First-principles data

r2SCAN+rVV10 run on Li2CdSe2 (lithium cadmium selenide) [P3m1, trigonal] finished: ρ_calc = 4.50 g/cc, E_coh = 3.10 eV per atom